Computed values

At the level of a mean-field microkinetic model on rev-vdW-DF2 (worse than guessing on published processes), the thermal CpCo(CO)2 + O₂ + CH₃OH three-pulse ALD cycle depositing Co on Co(0001) (doses: 10 Pa for 2 s then 100 Pa for 10 s then 100 Pa for 10 s, with 5 s purges) (remark: this model missed its lab check; may miss an oxide, with no Hubbard U; the model has no sink for the precursor's carbon, so any that stays limits growth; saturation is unsure, as dense layers rebuild the surface; self-limited growth) shows a net Co GPC at 200 °C of 3.7 atoms/nm², a net Co GPC at 300 °C of 3.3 atoms/nm² and a net Co GPC at 400 °C of 1.7 atoms/nm².
According to a mean-field microkinetic model on RPBE//rev-vdW-DF2 (worse than guessing on published processes), thermal ALD of CoSi2 on Co/Si-terminated CoSi2(110) from Co(Me-amd)2, then SiH4 (doses: 10 Pa for 2 s then 100 Pa for 10 s, with 5 s purges, Me-amd: N,N'-dimethylacetamidinate) (remark: this model missed its lab check; the model has no sink for the precursor's carbon, so any that stays limits growth; no growth of CoSi2; that may be false, as this functional puts deposition too far uphill) has a net Co GPC at 200 °C of 0.00 atoms/nm², a net Si GPC at 200 °C of 0.00 atoms/nm², a net Co GPC at 300 °C of 0.00 atoms/nm², a net Si GPC at 300 °C of 0.00 atoms/nm², a net Co GPC at 400 °C of 0.00 atoms/nm² and a net Si GPC at 400 °C of 0.00 atoms/nm².